| formula | symmetry | system | functional | remark | isotropic ¹⁷⁷Hf hyperfine coupling a [MHz] | axial ¹⁷⁷Hf hyperfine coupling b (A∥ = a + 2b) [MHz] |
|---|---|---|---|---|---|---|
| monoclinic HfO2 | P2_1/c, no. 14 | nearest-neighbor Zr_Hf–Va_O pair, charge +1, spin 1/2, on the O site with 3 Hf at a mean 2.08 Å, about C1 symmetry, nucleus: Hf with 7 O at 2.05 to 2.25 Å, 3.4 Å from the atom with the most spin | r²SCAN on HSE06 geometries | the isotropic part lacks core polarization | 14.0 | 0.38 |